Compound  Space group  Case  Theory  Remark  Result
NaAg3HfS4  P-43m  Ca substituting for Na, 1 in 4  HSE06  -  calculated widest gap near the Fermi level 2.268 eV; calculated gap between filled and empty levels 0.000 eV
(001) Al3 Ir1 surface  Cmcm, no. 63  slab thickness = 16.9 Å  PBEsol  -  work function 4.27 eV
Hf5 Nb1 Ru6  Immm, no. 71  neutral vacant Hf site (site 2 of 3), 24-atom simulation cell, with respect to the elemental phases  r2SCAN  -  formation energy 3.44 eV
Pb3 Se4 Sn1  P4/mmm, no. 123  -  MACE-MPA-0 (machine-learned potential)  -  volume 29.6 Å³/atom
Ag1 Sc1 Te2  P2/m, no. 10  -  LDA  -  calculated gap between filled and empty levels 0.055 eV
(11-20) Cl6 Mn1 Sn1 Tl2 surface  R-3, no. 148  slab thickness = 14.8 Å  HSE06  not the ground state  net magnetic moment 0.50 μB/atom
VCo3  Pm-3m  -  r2SCAN  -  density of states within about 0.2 eV of the Fermi level 0.639 states/eV per atom; mean Fermi velocity 3.116 10⁵ m/s
Cd4 S1 Se1 Te3 Zn1  Cm, no. 8  -  PBEsol  doubtful: the gap is so narrow that the bands may be inverted  hole mass (harmonic mean over directions) 0.411 m_e
Co1 Cr4 Ga1 S8  F-43m, no. 216  P-for-S substitution (next to 1 Co and 3 Cr), 1 out of 32  PBEsol+DMFT  -  largest lasting moment of a d shell in the paramagnet 3.262 μB; largest instantaneous moment of a d shell 3.462 μB
N1 Nb3 Si1  Cmcm, no. 63  -  MACE-MPA-0 (machine-learned potential)  without LO-TO splitting  highest zone-center phonon frequency 538 cm-1
Ba2 Bi1 Nb1 O6  C2/m, no. 12  -  r2SCAN+rVV10  -  formation energy -2.76 eV/atom
Mo1 Se8 Ta1 W2  P-6m2, no. 187  neutral vacant W site, 36-atom supercell  rVV10  -  density of states within about 0.4 eV of the Fermi level 0.463 states/eV per atom
(001) Si6 Ta1 V2 surface  C222, no. 21  slab thickness = 6.4 Å  PBEsol+DMFT  -  largest lasting moment of a d shell in the paramagnet 0.718 μB; largest instantaneous moment of a d shell 2.015 μB; mass enhancement of the quasiparticles 1.404
Ge1 In1 Na1  F-43m, no. 216  neutral interstitial Ge, 24-atom simulation cell, with respect to the elemental phases  LDA  -  formation energy 1.70 eV
half-Heusler TaCoSn  F-43m  Al substituting for Sn, 1 in 8  SevenNet-0 (machine-learned potential)  -  substitution energy -0.33 eV
Co3 Si1  P6<sub>3</sub>/mmc, no. 194  Ag-for-Si substitution, 1 out of 6  HISS  doubtful: the cells may be in different spin or electronic states, so their differences needn't come from the stated change  density of states within about 0.4 eV of the Fermi level 0.201 states/eV per atom
ThOHCl  R-3m  -  LDA  -  hole mass (harmonic mean over directions) 0.909 m_e
ScZr2Bi  Cmcm  -  HSE06  doubtful: it includes the strain energy of another functional's geometry  formation energy -0.47 eV/atom
(11-20) Al2 C2 Nb3 Zr1 surface  P3m1, no. 156  slab thickness = 4.7 Å  r2SCAN+rVV10  -  surface energy 2.69 J/m2
O6 Pb2 Ti1 Zr1  R3m, no. 160  In-for-Pb substitution (site 2 of 2), 1 out of 8  PBEsol  -  net spin moment of the cell 1 μB; largest spin moment on one atom 0.236 μB
(100) Co1 Fe1 Pt2 surface  I4/mmm, no. 139  slab thickness = 3.8 Å  r2SCAN  doubtful: it includes the strain energy of another functional's geometry  surface energy 2.30 J/m2
Sc4Pt2CuZn  R-3m  -  PBEsol  -  lowest optical phonon at the zone centre (negative if imaginary) 58.85 cm⁻¹
(100) Be1 Te3 Zn2 surface  Imm2, no. 44  slab thickness = 4.2 Å  r2SCAN  -  electron affinity 2.83 eV
(001) Mg1 Pd2 surface  Pnma, no. 62  slab thickness = 12.2 Å  HSE06  doubtful  density of states within about 0.2 eV of the Fermi level 0.266 states/eV per atom
Ir1 Ru8  C2/m, no. 12  -  PBEsol  -  volume 13.4 Å³/atom
Ta6Mo2W3Co  Immm  -  EAM (force field)  -  bulk modulus 208 GPa
S3 Se1 Sn1 Ta1  P3m1, no. 156  N-for-S substitution (site 2 of 3), 1 out of 12  r2SCAN-L  doubtful: it includes the strain energy of another functional's geometry  substitution energy 2.30 eV
Cu14 In1 Zn1  P4/mmm, no. 123  neutral vacant Cu site (site 5 of 5), 32-atom supercell  r2SCAN-L  -  density of states within about 0.4 eV of the Fermi level 0.299 states/eV per atom
famatinite-type Cu<sub>3</sub>AsSe<sub>4</sub>  -  Sb-for-Se substitution, 1 out of 16  HSE06  -  substitution energy 1.29 eV
(001) Ba1 Cu2 Se2 surface  Pnma, no. 62  slab thickness = 10.6 Å  PBEsol  doubtful: this method may have relaxed the cell to another structure than the given one  ionization energy 2.96 eV
C1 Si1 Ti3  Pnma, no. 62  -  HISS  -  calculated band gap 0.00 eV
In1 Sb1 Te3  P2/m, no. 10  2D form, 1-layer slab  LDA  doubtful: the k-mesh, or the interpolation on it, may be too coarse  density of states within about 0.2 eV of the Fermi level 0.490 states/eV per atom